Formula  Symmetry  System  Method  Remark  Spin-up minus spin-down electron count in the atom's Voronoi cell [electrons]
4H-SiC  P63mc  Cl on C's site next to interstitial H, 4H polytype, charge -1, spin 1/2, on the hexagonal site of C, about C1 symmetry, nucleus: Si with 4 C at 1.88 to 1.89 Å, 2.65 Å from the atom with the most spin  PBEsol on HSE06 geometries  -  0.049
c-Si  -  defect pair of a zinc substitutional and a zinc substitutional (ZnSi–ZnSi), charge -1, spin 1/2, about C2h symmetry, nucleus: Si with 4 Si at 2.33 to 2.36 Å, 2.33 Å from the atom with the most spin, mean of 4 alike  PBEsol on HSE06 geometries  probably depends on the cell's size  0.006
alpha-quartz SiO2  P3221  Al on Si's site next to interstitial H, charge +1, spin 1/2, about C1 symmetry, nucleus: Si with 4 O at 1.59 to 1.67 Å, 1.67 Å from the atom with the most spin  r²SCAN on HSE06 geometries  HSE06, which gave the structure, may spread the hole too far  -0.011
baddeleyite-type HfO2  -  defect pair of nitrogen incorporated on the oxygen sublattice and an oxygen vacancy (NO–VO), charge 0, spin 1/2, on the O site with 4 Hf at a mean 2.20 Å and the O site with 3 Hf at a mean 2.08 Å, about C1 symmetry, nucleus: Hf with 5 O at 2.07 to 2.17 Å and 1 N at 2.12 Å, 4.1 Å from the atom with the most spin  PBEsol on HSE06 geometries  -  0.170
beta-Si3N4  P63/m  C on Si's site next to O on N's site, charge 0, spin 1/2, on the N site with 3 Si at a mean 1.73 Å, about Cs symmetry, nucleus: Si with 4 N at 1.72 to 1.76 Å, 2.72 Å from the atom with the most spin, mean of 2 alike  r²SCAN on HSE06 geometries  -  0.011